Computed values

Compound  Symmetry  Theory  Result
Rb2NdBiS4  P2/m  r2SCAN+rVV10  atomic volume 28.7 Å^3/atom
AsCaO3  P1  r²SCAN  m*h (11° off [111]) 1.4 m_0; m*h (20° off [1−10]) 3.1 m_0; m*h (2° off [11−1]) 6.7 m_0
Na2Fe(SO4)2·2H2O  P21/c  r2SCAN+U  hull distance 0.0 meV/atom; calculated density 2.83 g cm⁻³
Bi2PtTe  Pnma  r2SCAN+rVV10  electron occupation of the 5d subshell per platinum atom 9.1; Pt 5d-band center vs. EF (occupied states) -3.42 eV; electron occupation of the 6s subshell per bismuth atom 1.9; Bi 6s-band center vs. EF (occupied states) -11.10 eV; electron occupation of the 6p subshell per bismuth atom 2.9; Bi 6p-band center vs. EF (occupied states) -3.67 eV
C6H4N2S3  Cc  r2SCAN+rVV10 shifted to the HSE06 gap  long-wavelength limit of the optical refractive index n∞ 1.94; high-frequency relative permittivity 3.77; RI at 589 nm 2.00; long-wavelength birefringence 0.259; birefringence (λ = 589 nm) 0.276; Abbe number (νd) 21
BCdF6Na  C2  r²SCAN  E_form -2.88 eV per atom
Cu3Te4Zr  P-43m  r2SCAN+rVV10  3d-projected local density of states at the Fermi level per eV per copper atom 0.51; 4d-projected local density of states at the Fermi level per eV per zirconium atom 0.73; 5s-projected local density of states at the Fermi level per eV per tellurium atom 0.007; 5p-projected local density of states at the Fermi level per eV per tellurium atom 0.85
Ag6Ba2GaZn  R-3m  r²SCAN  electron occupation of the 4s subshell per gallium atom 1.5; Ga 4s-band center vs. EF (occupied states) -6.79 eV; electron occupation of the 4p subshell per gallium atom 3.1; Ga 4p-band center vs. EF (occupied states) -2.50 eV
Ga2Se4Sr  Cccm  r2SCAN+rVV10  rate of change of the band gap with pressure -24.3 meV/GPa; calculated slope of Eg versus the natural logarithm of volume 0.85 eV; calculated volume deformation potential of the minimum direct band gap 0.39 eV; hydrostatic bulk modulus 35.1 GPa
inverse spinel CuGa2O4  Imma  r²SCAN  density-of-states mass of conduction electrons 22 m_0; NC (300 K) 2.6e+21 cm⁻³; E(next same-spin CB) − E(lowest CB) 0.01 eV; hole mass 4.0 m_0; density of states effective mass of holes 4.0 m_0; effective density of states in the valence band at room temperature 2e+20 cm⁻³
AgMg2Zn3  Fmmm  r²SCAN  average Bader charge of Mg 1.57 e; average Bader charge of Ag -1.20 e; average Bader charge of Zn -0.65 e
CaKS4Sb  P21/m  r2SCAN+rVV10  E_form -1.15 eV per atom
Ca4N4Si  P-1  r²SCAN  valence-band separation Ev1 − Ev2 0.06 eV
Ge2In3La3Pt  P-62m  r²SCAN  bulk modulus 73 GPa
Br6KLuRb2  Fm-3m  r2SCAN+rVV10  conduction-band effective mass 0.40 m_0
K2Mg5Sn3  I4/mmm  r²SCAN  principal component of the electric field gradient at the potassium site 0.19 ×10²¹ V/m²; η of the EFG at K 0.00; size of the K NMR quadrupolar coupling CQ 0.282 MHz; highest pure quadrupole resonance frequency of potassium 0.141 MHz